First-principles data

| formula | space group | functional | remark | hole effective mass m_h* harmonically averaged over directions [m0] |
|---|---|---|---|---|
| La2ScAlO6 | P4/mmm | DFT (PBEsol) | doubtful | 0.752 |
| Mo4SSeTe6 | Pm | DFT-LDA | - | 1.448 |